According to r2SCAN on HSE06 geometries, a W-for-In substitution neighboring a Ga vacancy defect in indium gallium zinc oxide (InGaZnO4) (space group P2/m, no. 10) (Ga and Zn ordered in rows, charge +2, spin 1, on the In site with 6 O at a mean 2.19 Å, about C1 symmetry) has a net spin on all the Ga atoms of -0.02 electrons, a net spin on all the In atoms of 0.00 electrons, a net spin on all the O atoms of 1.93 electrons, a net spin on all the W atoms of 0.00 electrons and a net spin on all the Zn atoms of 0.10 electrons.